HfBa3S5 in P4/mmm by r²SCAN+rVV10 -> E_form -2.3 eV per atom
Cu3Ag5S4 in R-3m by r²SCAN -> E_form -0.1 eV per atom
AlZnSbBr2 in C2221 by HSE06+D3 -> E_form -0.6 eV per atom
TiCuCs2Cl6 in I4/mmm by HSE06 -> E_form -1.8 eV per atom